compound & method & Sn-O distance (new bond in the first product) [Å] & Sn-O Mayer bond order (new bond in the first product) & Hirshfeld charge on the Sn in the first product [e] & H-Cl distance (new bond in the second product) [Å] & H-Cl Mayer bond order (new bond in the second product) \\
\hline
gas-phase conversion of Sn(OH)Cl to Sn(OH)$_{2}$ via protonolysis by H$_{2}$O with release of HCl & ωB97X-D3(BJ) & 1.98 & 0.94 & 0.51 & 1.28 & 0.99 \\